Computed values

scalar-relativistic LDA run on an isolated pair of neutral Ru and Pb atoms, lowest electronic state found, relative to the separate atoms (remark: not checked against measurements; lacks spin-orbit coupling, which matters here) finished: energy relative to the separated atoms at R = 1.8 Å = 5.400 eV, energy relative to the separated atoms at R = 2 Å = -0.950 eV, energy relative to the separated atoms at R = 2.2 Å = -3.408 eV, energy relative to the separated atoms at R = 2.4 Å = -4.068 eV
scalar-relativistic r²SCAN run on isolated system of one neutral indium atom and one neutral tellurium atom, lowest electronic state found, relative to the separate atoms (remark: not checked against measurements) finished: energy relative to the separated atoms at R = 0.35 Å = 9382.0 eV, energy relative to the separated atoms at R = 0.4 Å = 6540.8 eV, energy relative to the separated atoms at R = 0.45 Å = 4754.0 eV, energy relative to the separated atoms at R = 0.5 Å = 3533.0 eV, energy relative to the separated atoms at R = 0.6 Å = 2004.9 eV, energy relative to the separated atoms at R = 0.7 Å = 1168.8 eV
scalar-relativistic ωB97M-V run on isolated system of one neutral platinum atom and one neutral gold atom, lowest electronic state found, relative to the separate atoms (remark: not checked against measurements) finished: energy relative to the separated atoms at R = 1 Å = 344.6 eV, energy relative to the separated atoms at R = 1.1 Å = 217.4 eV
scalar-relativistic r²SCAN run on isolated system of one neutral fluorine atom and one neutral lutetium atom, lowest electronic state found, relative to the separate atoms (remark: not checked against measurements) finished: energy relative to the separated atoms at R = 0.5 Å = 926.7 eV, energy relative to the separated atoms at R = 0.6 Å = 502.8 eV, energy relative to the separated atoms at R = 0.7 Å = 277.5 eV, energy relative to the separated atoms at R = 0.8 Å = 156.9 eV, energy relative to the separated atoms at R = 0.9 Å = 90.83 eV, energy relative to the separated atoms at R = 1 Å = 53.44 eV